## Ni3Pt2Co2 [No. 166]
PET-OMat-S (machine-learned potential) results
formation energy from the elements: 0.02 eV atom⁻¹

## Y2ScInN4 [Cmmm]
PET-OMAD-S (machine-learned potential) results
formation energy from the elements: -1.37 eV atom⁻¹

## Al7P5As2 [No. 119]
MACE-MPA-0+D3(BJ) (machine-learned potential) results
formation energy from the elements: -0.54 eV atom⁻¹

## ordered Ba0.25Ca0.75Te [No. 65]
DFT-LDA results
remark: doubtful: it includes the strain energy of another functional's geometry
formation energy from the elements: -1.66 eV atom⁻¹

## Zr2HgAl [P4/mmm]
SevenNet-l3i5 (machine-learned potential) results
formation energy from the elements: -0.42 eV atom⁻¹

## BiNdO2Te [No. 11]
MACE-MPA-0 (machine-learned potential) results
formation energy from the elements: -1.99 eV atom⁻¹

## AuPb2O2I [No. 166]
GGA-PBEsol results
formation energy from the elements: -0.75 eV atom⁻¹

## AlRu2MoN4 [P3m1]
MACE-MPA-0 (machine-learned potential) results
formation energy from the elements: -0.02 eV atom⁻¹

## TiLi4S4 [No. 121]
HSE results
formation energy from the elements: -1.44 eV atom⁻¹

## ZnCd2SSe2 [No. 36]
PET-MAD-S 1.6 (machine-learned potential) results
formation energy from the elements: -0.83 eV atom⁻¹

## Sc3RuRh2Ga3 [P-62m]
r²SCAN results
formation energy from the elements: -0.85 eV atom⁻¹

## Ti2Ag3 [I4/mmm]
r²SCAN results
formation energy from the elements: 0.08 eV atom⁻¹